First-principles data

Crystal	Symmetry	Theory	Density [g/cm³]	Cohesive energy [eV/atom]	States at Fermi level [per eV per atom]
hexagonal SrCdSn	P-62m	r2SCAN meta-GGA	6.04	2.64	0.129